Calculations on the etch step (*Si)3Si• + SF6(g) → (*Si)3SiF + SF5(g) (the dangling bond taking F from SF6) on (111) surface of silicon with every outermost atom terminated by a single hydrogen atom (lateral cell size: 1.15 nm²) with r2SCAN+rVV10 (remark: its k-points omit Γ, so the gap may be too wide) yield an energy of the highest occupied state of the initial slab, referenced to vacuum of -5.06 eV, an E_LUMO − E_vac of the slab before reaction of -3.96 eV and a highest occupied energy level of the slab relative to vacuum after the reaction step and removal of any gaseous product of -5.25 eV.